Simulation summary

V8N [P42/mnm, no. 136] was studied in DFT-r2SCAN, where its DOS within ~0.4 eV of E_F equals 0.988 states/eV per atom, its VRH shear modulus G equals 68.13 GPa, its VRH Young's modulus equals 184.9 GPa, its C11 equals 308.7 GPa, its C12 equals 180.5 GPa and its C13 equals 153.6 GPa.
Within DFT-r2SCAN, a neutral Ni vacancy (site 2 of 5) in CrNi14Ga [P4/mmm] (32-atom cell) is found to have a DOS within ~0.4 eV of E_F of 1.057 states/eV per atom, a degree of spin polarisation around E_F of -40.27 %, a net magnetic moment of the simulation cell (spin only) of 21.09 Bohr magnetons and a largest on-site spin moment of 2.684 Bohr magnetons.
the (0001) Pt2ZnGe2 surface [P-3m1, no. 164] (10.3 Å thin film) was studied in r2SCAN+SOC, where its E_surf equals 0.53 J/m^2.
A neutral Ar interstitial in RhP3 [Im-3] (32-atom cell, Rh-rich) was studied in DFT-PBEsol, where its formation enthalpy equals 1.06 eV.
Within DFT-HSE06, Cr substituting for Sn in chalcopyrite ZnSnP2 [I-42d] (1 in 8) (remark: doubtful: it includes the strain energy of another functional's geometry) is found to have a substitution energy E_sub of 1.19 eV.
A (10-10) film of Fe3Sn (about 9 Å thick, with Ga for the outermost Sn) was studied in DFT-PBEsol, where its WF equals 4.77 eV.
A neutral Mg vacancy defect in MgZr4InC2 [P-6m2, no. 187] (32-atom supercell, referenced to the pure elements) was studied in MACE-MPA-0 (machine-learned potential), where its formation enthalpy equals 1.56 eV.
Within AM05, the (010) HfNbTi2O8 surface [Cmmm, no. 65] (10.0 Å thin film) is found to have a DOS within ~0.2 eV of E_F of 0.432 states/eV per atom, a degree of spin polarisation around E_F of 42.60 % and a largest on-site spin moment of 0.616 Bohr magnetons.
Within EV93, Hf3SnSSe7 [P3m1, no. 156] is found to have a theoretical widest band gap in the vicinity of the Fermi level of 0.750 eV and a theoretical ε(lowest unoccupied) − ε(highest occupied) of 0.750 eV.
Within DFT (LDA), Mo3S2SeTe3 [Cm, no. 8] (remark: doubtful: it includes the strain energy of another functional's geometry) is found to have a formation enthalpy of -0.56 eV atom⁻¹.
Within HSE12s, a P substitutional on Se (next to 1 Cd and 3 Mg) in MgCdZnSe3 [P3m1, no. 156] (substituted fraction x = 1/12) is found to have a theoretical ε(lowest unoccupied) − ε(highest occupied) of 0.000 eV.
Within DFT-HSE06, neutral Pd on the Sb site (5-fold site) in La2Pd4Sb3As [P-4m2, no. 115] (calculated in a cell of 30 atoms) is found to have a DOS within ~0.4 eV of E_F of 0.360 states/eV per atom.
Within DFT-HSE06, Cs2RbAsF6 [Fm-3m, no. 225] is found to have a mean atomic volume of 21.5 Å3/atom.
Within DFT-PBEsol, Cl substituting for S (next to 1 Ag, 1 Sc and 2 Sn) in ScAgSnS4 [Imma] (1 in 16) is found to have a substitution energy E_sub of -0.65 eV.
The (010) surface of La5Ag4 [C2/m] (4.0 Å film) was studied in DFT-HSE06, where its theoretical band gap equals 0.00 eV.
Within DFT-r2SCAN, a neutral Ar interstitial in RbNaPtF6 [P312, no. 149] (calculated in a cell of 27 atoms) is found to have a theoretical widest band gap in the vicinity of the Fermi level of 3.270 eV and a theoretical ε(lowest unoccupied) − ε(highest occupied) of 3.270 eV.
Within DFT-PBEsol, NaSr2Pb2B3N6 [Fmmm, no. 69] is found to have a Debye characteristic temperature from elastic data of 359.6 K.
Within DFT-HSE06, a Mg substitutional on Ni in NiSi [Pmmn, no. 59] (substituted fraction x = 1/16) is found to have a DOS within ~0.4 eV of E_F of 0.262 states/eV per atom.
the (10-10) La2Cu3Ga6 surface [P-62m, no. 189] (6.6 Å thin film) was studied in HISS (remark: doubtful: it includes the strain energy of another functional's geometry), where its E_surf equals 1.24 J/m^2.
A vanadium substitutional on Ru in Ba2LaRuO6 [R-3, no. 148] (substituted fraction x = 1/4) was studied in TPSSh (remark: not the ground state), where its theoretical widest band gap in the vicinity of the Fermi level equals 1.497 eV, its theoretical ε(lowest unoccupied) − ε(highest occupied) equals 1.497 eV, its net magnetic moment of the simulation cell (spin only) equals 3 Bohr magnetons and its largest on-site spin moment equals 0.683 Bohr magnetons.
Within LDA+U+SOC, the (010) Mg5VO6 surface [C2/m, no. 12] (4.5 Å thin film) is found to have a net magnetization of 0.18 Bohr magnetons per atom.
the (010) In3Ga2PSb4 surface [Imm2, no. 44] (8.8 Å thin film) was studied in DFT-HSE06, where its theoretical band gap equals 0.61 eV.
Within vdW-DF2, neutral interstitial O in double perovskite LiLa2RuO6 (40-atom supercell, referenced to the pure elements) (remark: not the ground state; doubtful: it includes the strain energy of another functional's geometry) is found to have a formation enthalpy of 2.08 eV.
the (010) In2Ga3P4As surface [Cm, no. 8] (4.0 Å thin film) was studied in MS-PBEl, where its valence band maximum below the vacuum level equals 5.45 eV.